{"formula": "MgRh3In2", "sg": "P4/mmm", "case": "Pb substituting for In, 1 in 8", "xc": "r2SCAN", "substitution energy E_sub [eV]": 1.24}
{"formula": "beta-V2O5", "xc": "PBEsol+DMFT", "largest screened d-shell local moment in the paramagnetic phase [μB]": 0.062, "largest equal-time local magnetic moment of any d shell [μB]": 1.463}
{"formula": "Sc2GeO5", "sg": "C2/c", "case": "neutral O monovacancy (site 5 of 8), 48-atom cell", "xc": "HSE06", "largest host-atom relaxation distance [Å]": 0.267}
{"formula": "Li2NiO6I", "sg": "R3", "case": "neutral Ni vacancy, 40-atom cell", "xc": "PBEsol+DMFT", "largest screened d-shell local moment in the paramagnetic phase [μB]": 0.000, "largest equal-time local magnetic moment of any d shell [μB]": 1.206}
{"formula": "Sn3GeO4", "sg": "P1", "xc": "rev-vdW-DF2", "mixing energy relative to GeO and SnO in the Pca21 structure [meV/atom]": -6.119}
{"formula": "LaPd", "sg": "Pnma", "xc": "WC", "density of states within about 0.4 eV of the Fermi energy [states/eV per atom]": 0.766}
{"formula": "Ga4BAs3Sb2", "sg": "R3m", "case": "(11-20) surface, 8.0 Å film", "xc": "vdW-DF3-opt2", "CBM depth below vacuum [eV]": 4.38}
{"formula": "Sr2CaI6", "case": "atomically thin sheet", "xc": "PBEsol", "CBM depth below vacuum [eV]": 2.80}